O + Mg system (two neutral atoms in free space), lowest state found, impact parameter b = 0, vs. E_cm by scalar-relativistic Hartree-Fock (remark: not checked against measurements) → turning-point distance for a collision energy of 1000 eV 0.3035 Å, turning-point distance for a collision energy of 3000 eV 0.1725 Å